Simulation summary

Formula; Space group; System; Theory; Result
SnAl2Se; I-42d; -; r2SCAN; B0 52 GPa
Ta2GaC MAX phase; P63/mmc; Pt substituting for Ga, 1 in 8; r2SCAN; "cell parameter a 3.114 Å; lattice parameter c 13.55 Å; average nearest-neighbor distance at the 12-coordinate dopant site 2.970 Å; volumetric strain based on volume per atom 0.461 %"